Simulation summary

DFT-PBEsol predicts that hexagonal diamond Si in P63/mmc (-1.2% uniaxial strain along [1-100]) has an average strain perpendicular to the loading direction of 0.243 %.